Computed values

monoclinic titanium niobium tantalum carbide (TiNb2TaC4) (P2/m)
functional: PBE
average volume per atom: 11.0 Å^3/atom

tetragonal copper silver chloride (CuAgCl2) (P-4m2), at 2 GPa
functional: MACE-MPA-0 (machine-learned potential)
remark: doubtful: it relaxed to a cell whose proportions differ from the given one's by over 8%
average volume per atom: 22.6 Å^3/atom